Calculated properties

trigonal NaLiReBr6 in P-31c / r2SCAN+rVV10 shifted to the HSE06 gap / refractive index in the long-wavelength limit 2.04 / optical dielectric constant 4.16 / index of refraction n for 589 nm light 2.15 / birefringence Δn at long wavelengths 0.006 / Δn at 589 nm 0.014 / threshold energy for direct absorption of 1 per micrometer 2.81 eV
triclinic BaTi6O12 in P-1 / r2SCAN+U shifted to the HSE06 gap / refractive index in the long-wavelength limit 2.39 / optical dielectric constant 5.70 / index of refraction n for 589 nm light 1.92 / birefringence Δn at long wavelengths 0.466 / Δn at 589 nm 0.751 / threshold energy for direct absorption of 1 per micrometer 1.40 eV
monoclinic Na3Tl3FeO8 in C2/m / r2SCAN shifted to the HSE06 gap / refractive index in the long-wavelength limit 2.16 / optical dielectric constant 4.66 / index of refraction n for 589 nm light 2.29 / birefringence Δn at long wavelengths 0.350 / Δn at 589 nm 0.431 / threshold energy for direct absorption of 1 per micrometer 2.85 eV
K4NiP2S8 in P-1 / r2SCAN+rVV10 shifted to the HSE06 gap / refractive index in the long-wavelength limit 1.99 / optical dielectric constant 3.96 / index of refraction n for 589 nm light 2.05 / birefringence Δn at long wavelengths 0.169 / Δn at 589 nm 0.195 / Abbe's number 21
monoclinic NiMn2I6 in C2/m / r2SCAN+U+rVV10 shifted to the HSE06 gap / refractive index in the long-wavelength limit 2.22 / optical dielectric constant 4.93 / index of refraction n for 589 nm light 2.35 / birefringence Δn at long wavelengths 0.076 / Δn at 589 nm 0.102 / threshold energy for direct absorption of 1 per micrometer 2.57 eV
orthorhombic K2SbO2(PO4) in Pnma / r2SCAN shifted to the HSE06 gap / refractive index in the long-wavelength limit 1.62 / optical dielectric constant 2.64 / index of refraction n for 589 nm light 1.64 / birefringence Δn at long wavelengths 0.030 / Δn at 589 nm 0.031 / Abbe's number 56
monoclinic Sr6P2NCl3 in C2/m / r2SCAN+rVV10 shifted to the HSE06 gap / refractive index in the long-wavelength limit 2.19 / optical dielectric constant 4.80 / index of refraction n for 589 nm light 2.40 / birefringence Δn at long wavelengths 0.034 / Δn at 589 nm 0.090 / threshold energy for direct absorption of 1 per micrometer 2.49 eV
tetragonal AgGaI4 in I-4 / r2SCAN+rVV10 shifted to the HSE06 gap / refractive index in the long-wavelength limit 2.12 / optical dielectric constant 4.51 / index of refraction n for 589 nm light 2.22 / birefringence Δn at long wavelengths 0.004 / Δn at 589 nm 0.004 / Abbe's number 14
La3BiO6 in R-3 / r2SCAN shifted to the HSE06 gap / refractive index in the long-wavelength limit 2.09 / optical dielectric constant 4.36 / index of refraction n for 589 nm light 2.15 / birefringence Δn at long wavelengths 0.024 / Δn at 589 nm 0.029 / Abbe's number 25
Tl2IBr in P4/mmm / r2SCAN+rVV10 shifted to the HSE06 gap / refractive index in the long-wavelength limit 2.30 / optical dielectric constant 5.30 / index of refraction n for 589 nm light 2.47 / birefringence Δn at long wavelengths 0.008 / Δn at 589 nm 0.012 / threshold energy for direct absorption of 1 per micrometer 2.81 eV [measured: Tl2IBr (phase not stated): refractive index = 2.567 (at 589 nm)]
monoclinic ZnVAs2O7 in P21/c / r2SCAN+U shifted to the HSE06 gap / refractive index in the long-wavelength limit 1.93 / optical dielectric constant 3.73 / index of refraction n for 589 nm light 1.98 / birefringence Δn at long wavelengths 0.086 / Δn at 589 nm 0.099 / Abbe's number 28
orthorhombic AgTa3O8 in Ibam / r2SCAN shifted to the HSE06 gap / refractive index in the long-wavelength limit 2.27 / optical dielectric constant 5.14 / index of refraction n for 589 nm light 2.33 / birefringence Δn at long wavelengths 0.085 / Δn at 589 nm 0.104 / Abbe's number 27
thiospinel CoRh2S4 / r2SCAN shifted to the HSE06 gap / refractive index in the long-wavelength limit 3.95 / optical dielectric constant 15.6 / index of refraction n for 589 nm light 3.11 / threshold energy for direct absorption of 1 per micrometer 1.57 eV / theoretical onset energy in excess of the band gap Eg 0.13 eV / threshold energy for direct absorption of 10 per micrometer 1.66 eV
Na3Ce2NpS6 in C2/m / r2SCAN shifted to the HSE06 gap / refractive index in the long-wavelength limit 2.22 / optical dielectric constant 4.93 / index of refraction n for 589 nm light 2.41 / birefringence Δn at long wavelengths 0.222 / Δn at 589 nm 0.361 / threshold energy for direct absorption of 1 per micrometer 2.23 eV
orthorhombic CsGdHgSe3 in Cmcm / r2SCAN+rVV10 shifted to the HSE06 gap / refractive index in the long-wavelength limit 2.44 / optical dielectric constant 5.96 / index of refraction n for 589 nm light 2.66 / birefringence Δn at long wavelengths 0.201 / Δn at 589 nm 0.282 / threshold energy for direct absorption of 1 per micrometer 2.45 eV
tetragonal In3AlSb4 in I-42m / r2SCAN+rVV10 shifted to the HSE06 gap / refractive index in the long-wavelength limit 3.54 / optical dielectric constant 12.5 / index of refraction n for 589 nm light 5.02 / birefringence Δn at long wavelengths 0.017 / Δn at 589 nm 0.080 / threshold energy for direct absorption of 1 per micrometer 0.92 eV
cubic Rb2NaTmCl6 in Fm-3m / r2SCAN+rVV10 shifted to the HSE06 gap (remark: 4f levels left out) / refractive index in the long-wavelength limit 1.65 / optical dielectric constant 2.73 / index of refraction n for 589 nm light 1.67 / Abbe's number 44 / threshold energy for direct absorption of 1 per micrometer 6.80 eV / theoretical onset energy in excess of the band gap Eg 0.24 eV
monoclinic K3Bi2(PO4)3 in C2/c / r2SCAN shifted to the HSE06 gap / refractive index in the long-wavelength limit 1.79 / optical dielectric constant 3.21 / index of refraction n for 589 nm light 1.82 / birefringence Δn at long wavelengths 0.016 / Δn at 589 nm 0.017 / Abbe's number 39
orthorhombic In2HfO5 in Pnma / r2SCAN shifted to the HSE06 gap / refractive index in the long-wavelength limit 2.05 / optical dielectric constant 4.19 / index of refraction n for 589 nm light 2.10 / birefringence Δn at long wavelengths 0.063 / Δn at 589 nm 0.058 / Abbe's number 25
triclinic Y14Ge4O29F5 in P1 / r2SCAN shifted to the HSE06 gap / refractive index in the long-wavelength limit 1.88 / optical dielectric constant 3.52 / index of refraction n for 589 nm light 2.04 / birefringence Δn at long wavelengths 0.056 / Δn at 589 nm 0.139 / threshold energy for direct absorption of 1 per micrometer 2.24 eV
orthorhombic aluminum niobate (AlNbO4) in Pnc2 / r2SCAN shifted to the HSE06 gap / refractive index in the long-wavelength limit 2.13 / optical dielectric constant 4.54 / index of refraction n for 589 nm light 2.18 / birefringence Δn at long wavelengths 0.164 / Δn at 589 nm 0.183 / Abbe's number 30
BaHg2F8 in I422 / r2SCAN shifted to the HSE06 gap / refractive index in the long-wavelength limit 1.69 / optical dielectric constant 2.85 / index of refraction n for 589 nm light 1.77 / birefringence Δn at long wavelengths 0.105 / Δn at 589 nm 0.153 / threshold energy for direct absorption of 1 per micrometer 2.38 eV
C15H19ClN2OS in P-1 / r2SCAN+rVV10 shifted to the HSE06 gap / refractive index in the long-wavelength limit 1.75 / optical dielectric constant 3.07 / index of refraction n for 589 nm light 1.80 / birefringence Δn at long wavelengths 0.165 / Δn at 589 nm 0.186 / Abbe's number 22
Rb2NaBAs2 in C2/m / r2SCAN+rVV10 shifted to the HSE06 gap / refractive index in the long-wavelength limit 2.25 / optical dielectric constant 5.08 / index of refraction n for 589 nm light 2.59 / birefringence Δn at long wavelengths 0.430 / Δn at 589 nm 0.739 / threshold energy for direct absorption of 1 per micrometer 2.57 eV